Computed values

ordered Sn$_{0.75}$Ge$_{0.25}$ [No. 115] was studied in r²SCAN, where its ρ$_{calc}$ equals 5.55 g/cc, its decomposition energy ΔE$_{d}$ (compound minus competing phases) equals 38 meV per atom and its DOS(E$_{F}$) equals 0.04 per eV per atom. Rb10O [P4/m] (no spin) was studied in r²SCAN, where its ρ$_{calc}$ equals 1.71 g/cc, its energy of cohesion equals 1.22 eV atom⁻¹ and its DOS(E$_{F}$) equals 0.66 per eV per atom. Within r2SCAN+rVV10, Ti$_{3}$Rh$_{3}$SiP$_{2}$ [No. 189] is found to have a ρ$_{calc}$ of 7.26 g/cc, a decomposition energy ΔE$_{d}$ (compound minus competing phases) of 4 meV per atom, an energy of cohesion of 6.09 eV atom⁻¹ and a DOS(E$_{F}$) of 0.60 per eV per atom. Rb$_{7}$BaHfNb$_{7}$O$_{24}$ [No. 160] was studied in r²SCAN, where its ρ$_{calc}$ equals 5.88 g/cc, its decomposition energy ΔE$_{d}$ (compound minus competing phases) equals 22 meV per atom and its energy of cohesion equals 6.00 eV atom⁻¹. Within r2SCAN+U, Gd$_{2}$Mo$_{2}$O$_{7}$ [No. 88] is found to have a ρ$_{calc}$ of 7.35 g/cc and a decomposition energy ΔE$_{d}$ (compound minus competing phases) of -30 meV per atom. BT2 (BaTi$_{2}$O$_{5}$) [No. 5] was studied in r²SCAN, where its ρ$_{calc}$ equals 5.09 g/cc, its decomposition energy ΔE$_{d}$ (compound minus competing phases) equals 5 meV per atom and its energy of cohesion equals 6.59 eV atom⁻¹. When it is measured, the density is 5.2 g/cm³ (monoclinic, single crystal). Ca$_{3}$MoN$_{3}$ [No. 176] was studied in r²SCAN, where its ρ$_{calc}$ equals 3.48 g/cc, its decomposition energy ΔE$_{d}$ (compound minus competing phases) equals 66 meV per atom, its energy of cohesion equals 4.75 eV atom⁻¹ and its DOS(E$_{F}$) equals 0.30 per eV per atom. Sr$_{2}$Pt$_{2}$Ag [No. 71] was studied in r²SCAN, where its ρ$_{calc}$ equals 9.32 g/cc, its decomposition energy ΔE$_{d}$ (compound minus competing phases) equals -11 meV per atom, its energy of cohesion equals 4.31 eV atom⁻¹ and its DOS(E$_{F}$) equals 0.31 per eV per atom.